Simulation summary

Compound  Space group  Case  Method  Result  measured
hexagonal Ta<sub>2</sub>WN<sub>3</sub>  P-6  -  DFT (PBE)  density of states within about 0.2 eV of the Fermi level 0.371 states/eV per atom  -
beta-cristobalite silicon dioxide  I-42d  under uniaxial strain of -2% in the [001] direction  DFT (PBEsol)  lattice constant a 5.033 Å; lattice constant c 7.205 Å; density 2.187 g/cm³; mean distance to the nearest neighbour 1.620 Å; shortest distance from O to its first shell of neighbours 1.620 Å; longest distance from O to its first shell of neighbours 1.620 Å  unstrained SiO2 (amorphous, fused quartz glass): density = 2.2 g/cm³ (293 K); unstrained SiO2 (β-cristobalite, I-42d): a = 5.07, c = 7.17 Å